Simulation summary

Task: estimate the DFT-r2SCAN result for a Ga atom (neighbours O at 1.81, 1.81 and 1.86 Å; nearest metal Ga at 2.72 Å; 1.59 Å from the defect) at an O vacancy (charge +1; the missing O was bonded to 3 Ga; nearest metals Ga at 1.6 Å, Ga at 1.7 Å, Ga at 2.6 Å, Ga at 3.3 Å and Ga at 3.4 Å) in amorphous ternary oxide containing gallium and zinc in a mole ratio of 5 to 1 (remark: not checked against measurements; a learned potential made the glass; the structure isn't a minimum in HSE06; this method's Ga and In couplings were 30 to 70% too small in two measured radicals; the isotropic part lacks core polarization; this form is never the stable one in HSE06).
Answer: ⁶⁹Ga isotropic hyperfine coupling constant 696 MHz, ⁶⁹Ga hyperfine tensor principal component with the smallest absolute value 636 MHz, gallium-69 principal hyperfine parameter A of intermediate magnitude 640 MHz and ⁶⁹Ga hyperfine coupling A_zz (largest-magnitude principal value) 812 MHz

Task: estimate the LAK on r2SCAN geometries result for a Ga atom (neighbours O at 1.85, 1.86, 1.93, 2.01 and 2.18 Å; nearest metal Zn at 2.77 Å; 3.26 Å from the defect) at interstitial H (charge 0; as H on metal; nearest metals Zn at 1.8 Å, Zn at 1.8 Å, Zn at 2.8 Å, Ga at 3.1 Å and Ga at 3.1 Å) in amorphous InGaZnO4 of low density (5.53 g/cm³) (remark: a learned potential made the glass; the structure isn't a minimum in HSE06; the isotropic part lacks core polarization; this form is never the stable one in HSE06).
Answer: ⁶⁹Ga isotropic hyperfine coupling constant -46.5 MHz, ⁶⁹Ga hyperfine tensor principal component with the smallest absolute value -44.2 MHz, gallium-69 principal hyperfine parameter A of intermediate magnitude -47.1 MHz and ⁶⁹Ga hyperfine coupling A_zz (largest-magnitude principal value) -48.2 MHz

Q: What does LAK on r2SCAN geometries give for a Ga atom (neighbours O at 1.85, 1.86, 1.87 and 1.88 Å; nearest metal Ga at 2.73 Å; 3.91 Å from the defect) at an O vacancy (charge +1; the missing O was bonded to 1 In and 2 Ga; nearest metals Ga at 1.5 Å, Ga at 2.5 Å, In at 2.6 Å, In at 3.4 Å and Ga at 3.6 Å) in amorphous ternary oxide containing indium and gallium in a mole ratio of 1 to 5 (remark: not checked against measurements; a learned potential made the glass; the isotropic part lacks core polarization; this form is never the stable one in HSE06)?
A: The ⁶⁹Ga isotropic hyperfine coupling constant is 98.0 MHz, the ⁶⁹Ga hyperfine tensor principal component with the smallest absolute value is 94.0 MHz, the gallium-69 principal hyperfine parameter A of intermediate magnitude is 95.0 MHz and the ⁶⁹Ga hyperfine coupling A_zz (largest-magnitude principal value) is 104 MHz.

Task: estimate the HSE06 on r2SCAN geometries result for a Ga atom (neighbours O at 1.81, 1.81, 1.86 and 1.92 Å; nearest metal Zn at 2.95 Å; 4.54 Å from the defect) at an O vacancy (charge +1; the missing O was bonded to 2 Ga and 1 Zn; nearest metals Ga at 1.7 Å, Ga at 1.9 Å, Zn at 2.6 Å, Zn at 2.8 Å and Ga at 3.3 Å) in amorphous Ga-Zn oxide (Ga:Zn = 1:1) (remark: not checked against measurements; a learned potential made the glass; it may ionize in a larger cell; this method's Ga and In couplings were 30 to 70% too small in two measured radicals; the isotropic part lacks core polarization; this form is never the stable one in HSE06).
Answer: ⁶⁹Ga isotropic hyperfine coupling constant 83.0 MHz, ⁶⁹Ga hyperfine tensor principal component with the smallest absolute value 79.0 MHz, gallium-69 principal hyperfine parameter A of intermediate magnitude 80.0 MHz and ⁶⁹Ga hyperfine coupling A_zz (largest-magnitude principal value) 91.0 MHz

Task: estimate the DFT-r2SCAN result for a Ga atom (neighbours O at 1.84, 1.89, 1.91 and 1.94 Å; nearest metal Ga at 2.72 Å; 1.71 Å from the defect) at an O vacancy (charge +1; the missing O was bonded to 3 Ga; nearest metals Ga at 1.7 Å, Ga at 1.7 Å, Ga at 2.5 Å, Ga at 3.1 Å and Ga at 3.1 Å) in amorphous Ga2O3 (remark: not checked against measurements; a learned potential made the glass; this method's Ga and In couplings were 30 to 70% too small in two measured radicals; the isotropic part lacks core polarization; this form is never the stable one in HSE06).
Answer: ⁶⁹Ga isotropic hyperfine coupling constant 824 MHz, ⁶⁹Ga hyperfine tensor principal component with the smallest absolute value 784 MHz, gallium-69 principal hyperfine parameter A of intermediate magnitude 789 MHz and ⁶⁹Ga hyperfine coupling A_zz (largest-magnitude principal value) 898 MHz

Q: What does DFT-r2SCAN give for a Ga atom (neighbours O at 1.81, 1.82, 1.85 and 1.91 Å; nearest metal Zn at 3.08 Å; 3.66 Å from the defect) at an O vacancy (charge +1; the missing O was bonded to 1 Ga and 2 Zn; nearest metals Zn at 1.5 Å, Ga at 2.0 Å, Zn at 2.8 Å, Ga at 3.0 Å and Zn at 3.1 Å) in amorphous ternary oxide containing gallium and zinc in a mole ratio of 2 to 1 (remark: not checked against measurements; a learned potential made the glass; this method's Ga and In couplings were 30 to 70% too small in two measured radicals; the isotropic part lacks core polarization; this form is never the stable one in HSE06)?
A: The ⁶⁹Ga isotropic hyperfine coupling constant is 46.9 MHz, the ⁶⁹Ga hyperfine tensor principal component with the smallest absolute value is 44.5 MHz, the gallium-69 principal hyperfine parameter A of intermediate magnitude is 44.8 MHz and the ⁶⁹Ga hyperfine coupling A_zz (largest-magnitude principal value) is 51.4 MHz.